crystal; system; theory; remark; result
SiHCl2 adsorbed on Si-terminated tetragonal WSi2(112); -; rev-vdW-DF2; some starts fell apart, so it may be short-lived; "shortest bond from adsorbate Si to surface Si 2.34 Å; intramolecular Cl–Si bond length of the adsorbed species 2.08 Å; intramolecular Si–H bond length of the adsorbed species 1.49 Å"
SiHI adsorbed on Si-terminated NbSi2(10-12); -; rev-vdW-DF2; -; "shortest bond from adsorbate Si to surface Si 2.46 Å; closest Si(ads)–Nb(surf) contact 2.56 Å; closest H(ads)–Nb(surf) contact 1.92 Å; intramolecular Si–H bond length of the adsorbed species 1.74 Å; intramolecular Si–I bond length of the adsorbed species 2.47 Å"
SiH2 adsorbed on Si/Ti-terminated C54-TiSi2(131) (axes a < b < c); -; rev-vdW-DF2; -; "shortest bond from adsorbate Si to surface Si 2.35 Å; closest Si(ads)–Ti(surf) contact 2.66 Å; closest H(ads)–Ti(surf) contact 1.91 Å; maximum Si-H bond length within the adsorbate 1.67 Å"
SiCl2CH3 adsorbed on Si-terminated NiSi2(111); -; rev-vdW-DF2; -; "shortest bond from adsorbate Si to surface Si 2.35 Å; intramolecular C–H bond length of the adsorbed species 1.10 Å; intramolecular C–Si bond length of the adsorbed species 1.86 Å; intramolecular Si–Cl bond length of the adsorbed species 2.08 Å"
SiH2Cl adsorbed on Si-terminated ZrSi2(021) (axes c < a < b); -; rev-vdW-DF2; -; "shortest bond from adsorbate Si to surface Si 2.32 Å; closest Si(ads)–Zr(surf) contact 2.99 Å; closest H(ads)–Zr(surf) contact 2.14 Å; maximum Si-H bond length within the adsorbate 1.56 Å; intramolecular Si–Cl bond length of the adsorbed species 2.07 Å"
SiHCH3 adsorbed on Ni/Si-terminated NiSi(111); -; rev-vdW-DF2; -; "shortest bond from adsorbate Si to surface Si 2.37 Å; intramolecular C–H bond length of the adsorbed species 1.10 Å; intramolecular C–Si bond length of the adsorbed species 1.88 Å; intramolecular Si–H bond length of the adsorbed species 1.50 Å"
SiH2F adsorbed on Mo/Si-terminated tetragonal MoSi2(110); -; rev-vdW-DF2; -; "shortest bond from adsorbate Si to surface Si 2.33 Å; closest Si(ads)–Mo(surf) contact 2.57 Å; closest H(ads)–Mo(surf) contact 1.84 Å; intramolecular F–Si bond length of the adsorbed species 1.63 Å; maximum Si-H bond length within the adsorbate 1.70 Å"
SiClI on the Si-terminated PtSi(011) surface (axes b < a < c); -; rev-vdW-DF2; -; "shortest bond from adsorbate Si to surface Si 2.45 Å; closest Si(ads)–Pt(surf) contact 2.48 Å; intramolecular Cl–Si bond length of the adsorbed species 2.10 Å; intramolecular Si–I bond length of the adsorbed species 2.54 Å"
SiI3CH3 adsorbed on the Si-terminated HfSi(210) surface (b < c < a); -; rev-vdW-DF2; "an adsorbate has partly split; some starts fell apart, so it may be short-lived"; "shortest bond from adsorbate Si to surface Si 2.45 Å; closest I(ads)–Hf(surf) contact 2.94 Å; intramolecular C–H bond length of the adsorbed species 1.10 Å; intramolecular C–Si bond length of the adsorbed species 1.90 Å; maximum Si-I bond length within the adsorbate 2.97 Å"
SiH on the Si-terminated (110) surface of Mo3Si; -; rev-vdW-DF2; some starts fell apart, so it may be short-lived; "shortest bond from adsorbate Si to surface Si 2.47 Å; closest Si(ads)–Mo(surf) contact 2.51 Å; intramolecular Si–H bond length of the adsorbed species 1.50 Å"
SiH2 on an unpassivated Si(100) wafer surface, p(2×2) with buckled dimers; 0.85 intact molecules per nm²; r2SCAN+rVV10; -; "shortest adsorbate Si–surface Si bond length 2.32 Å; largest Si-H bond length change upon adsorption -0.040 Å"
SiCl/CoSi2(111) (Si-terminated, Si precoverage 16.1 nm⁻²); periodic surface cell of 1.12 square nanometres; rev-vdW-DF2; -; "shortest bond from adsorbate Si to surface Si 2.46 Å; intramolecular Si–Cl bond length of the adsorbed species 2.08 Å"
SiHOCH3 on the Si-terminated (10-12) surface of TaSi2; -; rev-vdW-DF2; the surface itself rearranges; "shortest bond from adsorbate Si to surface Si 2.47 Å; closest Si(ads)–Ta(surf) contact 2.58 Å; closest H(ads)–Ta(surf) contact 1.95 Å; intramolecular C–H bond length of the adsorbed species 1.10 Å; intramolecular C–O bond length of the adsorbed species 1.43 Å; intramolecular O–Si bond length of the adsorbed species 1.65 Å"
SiF adsorbed on Mo(110) precovered with 14.3 Si per nm²; 1.12 nm² cell; rev-vdW-DF2; -; "shortest bond from adsorbate Si to surface Si 2.33 Å; intramolecular F–Si bond length of the adsorbed species 1.61 Å"
Si2 on CsCl-structured RuSi(110), mixed Ru/Si termination; -; rev-vdW-DF2; -; "shortest bond from adsorbate Si to surface Si 2.35 Å; closest Si(ads)–Ru(surf) contact 2.47 Å; Si–Si bond distance in the adsorbate 2.55 Å"